First-principles data

At the an optimally tuned hybrid with spin-orbit coupling level, Na2Lu2B2TeO10 in P21/c shows a theoretical band gap of 6.22 eV.